r2SCAN+rVV10 run on NaCl-type MgO supercell (16 f.u.) with 1 B and 1 Li substituting for Mg, most stable ordering identified (Cm), optimized at zero stress (remark: not checked against measurements) finished: greatest distance of any O atom from its ideal site = 0.35 angstrom